Simulation summary

| compound | space group | method | remark | result |
|---|---|---|---|---|
| Ba8Ir4Cu3Au | R3m | PET-OMat-S (machine-learned potential) | - | elastic stiffness coefficient c11 52.19 GPa; elastic stiffness coefficient c12 24.37 GPa; elastic stiffness coefficient c13 0.11 GPa; elastic stiffness coefficient c33 0.12 GPa; elastic stiffness coefficient c44 -0.10 GPa; highest zone-center phonon frequency of the computed cell 180.9 1/cm |
| AgBiSn | F-43m, no. 216 | PET-OMAD-S (machine-learned potential) | - | elastic stiffness coefficient c11 71.41 GPa; elastic stiffness coefficient c12 48.21 GPa; elastic stiffness coefficient c44 -4.74 GPa |
| AgCl3Mg | R-3, no. 148 | PET-MAD-S 1.6 (machine-learned potential) | - | elastic stiffness coefficient c11 60.24 GPa; elastic stiffness coefficient c12 34.52 GPa; elastic stiffness coefficient c13 31.88 GPa; elastic stiffness coefficient c33 36.17 GPa; elastic stiffness coefficient c44 -0.07 GPa |
| CrMo3C2N2 | P3m1 | SevenNet-l3i5 (machine-learned potential) | - | elastic stiffness coefficient c11 493.1 GPa; elastic stiffness coefficient c12 321.7 GPa; elastic stiffness coefficient c13 217.8 GPa; elastic stiffness coefficient c33 789.4 GPa; elastic stiffness coefficient c44 -365.9 GPa |
| CaO6S2 | R3, no. 146 | SevenNet-l3i5+D3(BJ) (machine-learned potential) | - | elastic stiffness coefficient c11 31.48 GPa; elastic stiffness coefficient c12 12.79 GPa; elastic stiffness coefficient c13 -5.34 GPa; elastic stiffness coefficient c33 17.15 GPa; elastic stiffness coefficient c44 -0.45 GPa |
| GeSSe3Sn | P3m1, no. 156 | PET-OMat-S+D3(BJ) (machine-learned potential) | - | elastic stiffness coefficient c11 97.60 GPa; elastic stiffness coefficient c12 36.07 GPa; elastic stiffness coefficient c13 37.68 GPa; elastic stiffness coefficient c33 -11.83 GPa; elastic stiffness coefficient c44 6.26 GPa |
| Co2N2Sr | I4/mcm, no. 140 | MACE-MPA-0 (machine-learned potential) | doubtful: the cell is unstable against strain in DFT | elastic stiffness coefficient c11 165.2 GPa; elastic stiffness coefficient c12 223.2 GPa; elastic stiffness coefficient c13 24.11 GPa; elastic stiffness coefficient c33 75.33 GPa; elastic stiffness coefficient c44 8.60 GPa |
| In6S12SeTe2 | I4/m, no. 87 | PET-OMat-S (machine-learned potential) | - | elastic stiffness coefficient c11 36.99 GPa; elastic stiffness coefficient c12 -11.10 GPa; elastic stiffness coefficient c13 4.07 GPa; elastic stiffness coefficient c33 70.67 GPa; elastic stiffness coefficient c44 -7.73 GPa; highest zone-center phonon frequency of the computed cell 335.7 1/cm |